First-principles data

Within GLLB-SC, moganite (SiO$_{2}$) (+3% [100] uniaxial strain) is found to have a computed bandgap energy of 9.85 eV. Experiment gives unstrained SiO2 (α-quartz, P3121) a band gap of 8.9 eV.
Within optB88-vdW, C$_{14}$H$_{14}$Br$_{2}$N$_{2}$OZn [P$\bar{1}$] is found to have a computed bandgap energy of 2.05 eV.
Within DD-r²SCANH, SnCl3Br [Pmn21] (at 1 GPa) is found to have a computed bandgap energy of 5.90 eV.
Within LDA, TaS$_{2}$ [R$\bar{3}$m] (-2% [0001] uniaxial strain) is found to have a computed bandgap energy of 0.00 eV.
WMo2Pt [Amm2] was studied in HSE06, where its computed bandgap energy equals 0.00 eV.
Within PBEsol, Pd$_{2}$ScTe$_{3}$ [P$\bar{3}$m1] is found to have a computed bandgap energy of 0.00 eV.
Within r²SCAN-L, V$_{2}$S$_{3}$ [R$\bar{3}$c] is found to have a computed bandgap energy of 0.00 eV.
Within r²SCAN0, Pb3Si3N8 [P-6] (on the lattice of Ge3Si3N8) is found to have a computed bandgap energy of 2.24 eV.
Within r²SCAN, α-PbO [P4/nmm] is found to have a computed bandgap energy of 1.53 eV. In the lab, it shows a band gap of 1.9 eV (litharge (α, tetragonal)).
Within AM05, cubic perovskite SrTaO$_{3}$ [Pm$\bar{3}$m] (biaxially strained by +4.5% in the (110) plane) is found to have a computed bandgap energy of 0.00 eV.
Within OFR2, 4H-SiC [P63mc] (started as P63mc) is found to have a computed bandgap energy of 2.24 eV. In the lab, it shows a band gap of 3.2 eV (4H, indirect).
Within HSE06, V$_{2}$GaGe [P6$_{3}$/mmc] is found to have a computed bandgap energy of 0.00 eV.
Within HSE06, Y$_{2}$Ni$_{4}$AlGe$_{3}$ [P$\bar{4}$m2] (uniaxial ε_[100] = +3%, ε$_{⊥}$ = 0) is found to have a computed bandgap energy of 0.00 eV.
Within B3PW91, MgBe$_{3}$S$_{3}$Se [Pmm2] (keeping the CdBe$_{3}$S$_{3}$Se lattice) is found to have a computed bandgap energy of 4.18 eV.
α-V$_{2}$O$_{5}$ [Pmmn] was studied in r²SCAN, where its computed bandgap energy equals 2.07 eV. In the lab, it shows a band gap of 2.1 eV.
AgCu$_{2}$In$_{5}$ [Cm] (biaxially strained by -2.4% in the (001) plane) was studied in rMS-RPBEl, where its computed bandgap energy equals 0.00 eV.